Calculated properties

With MACE-MPA-0 (machine-learned potential), we obtain for PdNi2InSb [P3m1] a bulk modulus of 111 GPa.

With GLLB-SC, we obtain for Ag2ZnSiS4 [Pc, no. 7] a computed band gap of 3.26 eV. Measurements on it find a band gap of 3.28 eV (monoclinic, direct).